PBEsol gives the (0001) surface of ReFe3 (P63/mmc) (slab thickness = 4.0 Å) (remark: doubtful) a mean density of states in a window of roughly ±0.2 eV centred on EF of 1.702 states/eV per atom.
PBE predicts that B11 TiAg (P4/nmm) has a mean density of states in a window of roughly ±0.2 eV centred on EF of 0.471 states/eV per atom and an average Fermi velocity of 3.894 10⁵ m/s.
PBE+D3(BJ) gives Cu3Bi2 (P-3m1) (remark: doubtful) a mean density of states in a window of roughly ±0.2 eV centred on EF of 0.390 states/eV per atom.
LDA gives the (100) surface of Si2CGe (Pmn21) (5.2 Å film) a mean density of states in a window of roughly ±0.2 eV centred on EF of 0.453 states/eV per atom.
rev-vdW-DF2 gives a (11-20) film of ZrB2 (about 8 Å thick, with Sc for the outermost Zr) a mean density of states in a window of roughly ±0.2 eV centred on EF of 0.410 states/eV per atom.
RPBE predicts that the (111) surface of Nb (Im-3m) (17.9 Å film) (remark: doubtful) has a mean density of states in a window of roughly ±0.2 eV centred on EF of 1.362 states/eV per atom.
PBE predicts that the (110) surface of B2 W0.5Mo0.5 (slab thickness = 4.5 Å) has a mean density of states in a window of roughly ±0.2 eV centred on EF of 0.870 states/eV per atom.
PBE gives Ir2Pd2GeSi (P3m1) a mean density of states in a window of roughly ±0.2 eV centred on EF of 0.533 states/eV per atom.
LDA gives BiInSb2Te6 (Cm) (remark: doubtful) a mean density of states in a window of roughly ±0.2 eV centred on EF of 0.085 states/eV per atom.
PBE predicts that the (001) surface of Ti3Sn (Cmcm) (slab thickness = 7.1 Å) has a mean density of states in a window of roughly ±0.2 eV centred on EF of 1.871 states/eV per atom.
PBE gives the (110) surface of PtPdSi2 (Pmc21) (9.2 Å film) a mean density of states in a window of roughly ±0.2 eV centred on EF of 0.353 states/eV per atom.
PBE predicts that the (11-20) surface of tantalum arsenide (P-6m2) (slab thickness = 8.4 Å) (remark: doubtful) has a mean density of states in a window of roughly ±0.2 eV centred on EF of 0.349 states/eV per atom.